Simulation summary

tetragonal PtCu₆Zn (P4/mmm), neutral Pt on the Cu site (site 1 of 2), 32-atom simulation cell | r²SCAN+SOC | mean density of states in a window of roughly ±0.4 eV centred on E_F 0.292 states/eV per atom
tetragonal BaMgAg (P4/nmm), neutral Ag vacancy, 24-atom simulation cell | r²SCAN+D4 | mean density of states in a window of roughly ±0.4 eV centred on E_F 0.744 states/eV per atom
cubic Ti₅Ni₃ (Im3̄m) | mBEEF (remark: doubtful: the average over energy may be far from the value at the Fermi level itself, and can even change the other way) | mean density of states in a window of roughly ±0.4 eV centred on E_F 1.439 states/eV per atom
WAlN2 (P3m1), neutral W-on-Al antisite (site 1 of 2), 32-atom cell | PBEsol | mean density of states in a window of roughly ±0.4 eV centred on E_F 0.241 states/eV per atom
monoclinic Nb₅SiAs₂ (C2/c), neutral As on the Si site, 32-atom simulation cell | r²SCAN+SOC | mean density of states in a window of roughly ±0.4 eV centred on E_F 0.521 states/eV per atom
monoclinic TaWS₃Se (Pm), neutral S vacancy (site 2 of 6), 24-atom simulation cell | r2SCAN | mean density of states in a window of roughly ±0.4 eV centred on E_F 0.325 states/eV per atom
tetragonal IrNi₃ (P4/mmm), Pt dopant on an Ir site, 1 of 8 replaced | r²SCAN+rVV10 | mean density of states in a window of roughly ±0.4 eV centred on E_F 1.195 states/eV per atom | spin polarisation near the Fermi level -43.88 % | total spin magnetic moment of the cell 22.27 Bohr magnetons | max. atomic spin moment m_s 0.852 Bohr magnetons
orthorhombic HfIr₆Ga₅ (Immm) | HISS | mean density of states in a window of roughly ±0.4 eV centred on E_F 0.219 states/eV per atom
Pu2AsP (P4/mmm) | r2SCAN | mean density of states in a window of roughly ±0.4 eV centred on E_F 1.451 states/eV per atom | spin polarisation near the Fermi level 97.82 % | highest phonon frequency at q = 0 for the cell used in the calculation 219.7 1/cm | max. atomic spin moment m_s 4.755 Bohr magnetons | PuAs–PuP mixing energy (Fm3̄m endmembers as reference) 7.901 meV per atom
tetragonal CaIrAl₄Si₂ (P4/mmm), Ta dopant on a Ca site, 1 of 4 replaced | r2SCAN | mean density of states in a window of roughly ±0.4 eV centred on E_F 0.317 states/eV per atom
Ta2W4Mo (R-3m), neutral H interstitial, 28-atom cell | SG4 | mean density of states in a window of roughly ±0.4 eV centred on E_F 0.387 states/eV per atom
orthorhombic LaCoPb₂Si (Fmm2) | r²SCAN+rVV10 | mean density of states in a window of roughly ±0.4 eV centred on E_F 0.383 states/eV per atom
monoclinic LaNi₆Cu₆ (C2/m), neutral Cu vacancy (site 3 of 3), 26-atom simulation cell | LDA | mean density of states in a window of roughly ±0.4 eV centred on E_F 0.880 states/eV per atom
AuCu2GaS4 (I-42m), Cl substituting for S, 1 in 16 | HSEsol | mean density of states in a window of roughly ±0.4 eV centred on E_F 0.432 states/eV per atom
V6MnCo (P4/mmm), Ga substituting for Co, 1 in 4 | PBEsol | mean density of states in a window of roughly ±0.4 eV centred on E_F 0.971 states/eV per atom
fluorite-type PtSn₂, Ca dopant on a Pt site, 1 of 8 replaced | HISS | mean density of states in a window of roughly ±0.4 eV centred on E_F 0.291 states/eV per atom
trigonal TaW₃SSe₇ (P3m1), neutral Se vacancy (site 6 of 7), 36-atom simulation cell | rVV10 | mean density of states in a window of roughly ±0.4 eV centred on E_F 0.240 states/eV per atom
trigonal Ca₆RhPt (P3̄1c) | r2SCAN | mean density of states in a window of roughly ±0.4 eV centred on E_F 0.536 states/eV per atom
rhombohedral Ca₂RhPt₃ (R3̄m), Au dopant on a Pt site, 1 of 12 replaced | LDA | mean density of states in a window of roughly ±0.4 eV centred on E_F 0.565 states/eV per atom
hexagonal MoN (P6₃/mmc), Na dopant on a Mo site (site 1 of 2), 25% Na-doped | rVV10 | mean density of states in a window of roughly ±0.4 eV centred on E_F 0.214 states/eV per atom
rhombohedral Ta₅Nb₂C₇ (R3̄m), vanadium dopant on a Ta site (site 2 of 3), 20% V-doped | LDA | mean density of states in a window of roughly ±0.4 eV centred on E_F 0.369 states/eV per atom
NbO (Pm-3m) | WC | mean density of states in a window of roughly ±0.4 eV centred on E_F 0.397 states/eV per atom
tetragonal BaCuGe₃ (I4mm) | PBEsol | mean density of states in a window of roughly ±0.4 eV centred on E_F 0.269 states/eV per atom
NiCu3Al (Cm) | MS-B86bl | mean density of states in a window of roughly ±0.4 eV centred on E_F 0.551 states/eV per atom | spin polarisation near the Fermi level -22.25 % | max. atomic spin moment m_s 0.377 Bohr magnetons